{"compound": "(110)-oriented chalcopyrite copper gallium diselenide surface", "system": "film thickness 9.8 Å", "method": "PBEsol", "IP [eV]": 5.17}
{"compound": "(101̄1)-oriented ilmenite sodium niobate surface", "system": "film thickness 8.9 Å", "method": "PBE", "IP [eV]": 6.10}